Calculated properties

With r2SCAN meta-GGA, we obtain for Co₁₀SiGe (space group Imm2, #44) a mean bond length at the Ge site for 12-fold coordination of 2.502 angstrom.